{"compound": "NaCuO₂", "space_group": "C2/m", "method": "r2SCAN+rVV10", "mass per unit volume [g cm⁻³]": 4.43, "signed distance to the hull of all other phases (positive above) [meV/atom]": -87, "E_coh [eV per atom]": 3.93}
{"compound": "Cs₂AsF₅", "space_group": "I4mm", "method": "r2SCAN", "mass per unit volume [g cm⁻³]": 3.99, "signed distance to the hull of all other phases (positive above) [meV/atom]": 17, "E_coh [eV per atom]": 3.75}
{"compound": "SrPtSi₃", "space_group": "I4mm", "method": "r2SCAN", "mass per unit volume [g cm⁻³]": 6.59, "signed distance to the hull of all other phases (positive above) [meV/atom]": -28, "DOS at EF [per eV per atom]": 0.29}
{"compound": "Y₂(CN₂)₃", "space_group": "C2/m", "method": "r2SCAN", "mass per unit volume [g cm⁻³]": 2.74, "signed distance to the hull of all other phases (positive above) [meV/atom]": 13}
{"compound": "HoLu3", "space_group": "P63/mmc", "system": "no spin", "method": "r2SCAN", "mass per unit volume [g cm⁻³]": 9.62, "DOS at EF [per eV per atom]": 1.733}
{"compound": "RhTe₃", "space_group": "C2/m", "method": "r2SCAN+D4", "mass per unit volume [g cm⁻³]": 7.51, "DOS at EF [per eV per atom]": 0.311}
{"compound": "Ti₂SiN", "space_group": "P6₃/mmc", "method": "r2SCAN", "mass per unit volume [g cm⁻³]": 4.66, "signed distance to the hull of all other phases (positive above) [meV/atom]": 63, "DOS at EF [per eV per atom]": 0.34}
{"compound": "BiPoI", "space_group": "P-3m1", "method": "rev-vdW-DF2", "mass per unit volume [g cm⁻³]": 7.60, "signed distance to the hull of all other phases (positive above) [meV/atom]": 9}
{"compound": "BiSeCl", "space_group": "C2/m", "method": "r2SCAN+D4", "mass per unit volume [g cm⁻³]": 5.89, "signed distance to the hull of all other phases (positive above) [meV/atom]": 26}
{"compound": "rock salt CaO", "method": "r2SCAN+rVV10", "mass per unit volume [g cm⁻³]": 3.41, "signed distance to the hull of all other phases (positive above) [meV/atom]": -976, "E_coh [eV per atom]": 5.81, "measured": "density = 3300 kg/m³ (cubic, 293 K), cohesive energy = 1062.5 kJ/mol (298 K, enthalpy of atomisation at 298.15 K)"}
{"compound": "AgMoO2(AsO4)", "space_group": "Pbca", "method": "r2SCAN", "mass per unit volume [g cm⁻³]": 4.92, "signed distance to the hull of all other phases (positive above) [meV/atom]": 39, "E_coh [eV per atom]": 4.59}
{"compound": "Ca₂CdWO₆", "space_group": "P2₁/c", "method": "r2SCAN", "mass per unit volume [g cm⁻³]": 6.21, "signed distance to the hull of all other phases (positive above) [meV/atom]": 9, "E_coh [eV per atom]": 5.66}
{"compound": "Ni₂BeH", "space_group": "I-4m2", "method": "r2SCAN", "mass per unit volume [g cm⁻³]": 6.83, "E_coh [eV per atom]": 4.06, "DOS at EF [per eV per atom]": 0.357}
{"compound": "RbP₄N₇", "space_group": "Pnma", "method": "r2SCAN", "mass per unit volume [g cm⁻³]": 3.56, "signed distance to the hull of all other phases (positive above) [meV/atom]": -30, "E_coh [eV per atom]": 4.63}
{"compound": "Li₂Ba₄Cd₃As₆", "space_group": "Cmcm", "method": "r2SCAN+rVV10", "mass per unit volume [g cm⁻³]": 5.60, "signed distance to the hull of all other phases (positive above) [meV/atom]": -27, "E_coh [eV per atom]": 3.33}
{"compound": "LaBi₂O₃", "space_group": "P-3m1", "method": "r2SCAN+rVV10", "mass per unit volume [g cm⁻³]": 7.78, "E_coh [eV per atom]": 5.05}
{"compound": "LaNiCdH₂", "space_group": "P6₃/mmc", "method": "r2SCAN", "mass per unit volume [g cm⁻³]": 7.03, "signed distance to the hull of all other phases (positive above) [meV/atom]": 62, "E_coh [eV per atom]": 3.28, "DOS at EF [per eV per atom]": 0.56}
{"compound": "Ce₂MgNi₂", "space_group": "P4/mbm", "method": "r2SCAN", "mass per unit volume [g cm⁻³]": 6.88, "signed distance to the hull of all other phases (positive above) [meV/atom]": 63, "E_coh [eV per atom]": 4.04, "DOS at EF [per eV per atom]": 1.28}
{"compound": "Zr₂TaC₃", "space_group": "P-3m1", "method": "r2SCAN", "mass per unit volume [g cm⁻³]": 8.96, "signed distance to the hull of all other phases (positive above) [meV/atom]": 8, "E_coh [eV per atom]": 7.96, "DOS at EF [per eV per atom]": 0.23}
{"compound": "cubic SiP₂", "method": "r2SCAN", "mass per unit volume [g cm⁻³]": 3.19, "signed distance to the hull of all other phases (positive above) [meV/atom]": 14, "E_coh [eV per atom]": 3.96, "DOS at EF [per eV per atom]": 0.12}
{"compound": "GeBrF", "space_group": "P21/c", "method": "r2SCAN+rVV10", "mass per unit volume [g cm⁻³]": 4.14, "signed distance to the hull of all other phases (positive above) [meV/atom]": 23, "E_coh [eV per atom]": 3.51}
{"compound": "KCo₂P₂", "space_group": "I4/mmm", "method": "r2SCAN", "mass per unit volume [g cm⁻³]": 4.15, "signed distance to the hull of all other phases (positive above) [meV/atom]": -84, "E_coh [eV per atom]": 4.00, "DOS at EF [per eV per atom]": 0.34}
{"compound": "CaPt₃O₄", "space_group": "Pm-3n", "method": "r2SCAN", "mass per unit volume [g cm⁻³]": 11.71, "signed distance to the hull of all other phases (positive above) [meV/atom]": 27, "E_coh [eV per atom]": 5.05, "DOS at EF [per eV per atom]": 0.13}
{"compound": "MgB₂C₂", "space_group": "I4/mcm", "method": "r2SCAN", "mass per unit volume [g cm⁻³]": 2.55, "signed distance to the hull of all other phases (positive above) [meV/atom]": 150, "E_coh [eV per atom]": 5.94}